crystal; case; method; remark; E_ads of the unreacted molecule (negative = bound) [eV]; reaction energy ΔE, separated reactants → product [eV]
2×1-reconstructed clean Si(001) surface at +1.5% biaxial in-plane strain; reaction AsH3(g) → AsH2* + H* (dissociative adsorption) at the two atoms of one dimer (bare Si and bare Si), 2.44 nm² surface cell; r2SCAN+rVV10; not checked against measurements; -1.01; -2.56